InGaZnO₄ with an amorphous structure, O vacancy holding one H (charge 0; with one electron trapped on metals); HSE06 on r2SCAN geometries (remark: not checked against measurements; a learned potential made the glass; such forms are almost never the stable ones; most sites may ionize in a larger cell; some sites aren't minima in HSE06; some sites ionize in HSE06); total In, Ga and H hyperfine broadening of the ESR signal (1σ), average of 16 sites: 425.7 mT; minimum standard deviation of the full EPR spectrum due to In, Ga and H hyperfine coupling among 16 sites: 38.4 mT; highest root-mean-square width of the overall ESR hyperfine envelope from In, Ga and H nuclei among 16 sites: 818.8 mT; 1σ spread over 16 sites in the rms width of the full EPR spectrum due to In, Ga and H hyperfine splittings: 277.7 mT